Calculated properties

According to PET-OMat-S (machine-learned potential), a neutral Ge-on-Nb antisite in Nb2Mn3Ge [R-3m] (24-atom cell, from the pure elements) has a formation energy of 1.38 eV. According to AM05, a neutral O vacancy in BaCuO2 [P3121] (36-atom cell, from the pure elements) (remark: doubtful: it includes the strain energy of another functional's geometry) has a formation energy of 1.94 eV.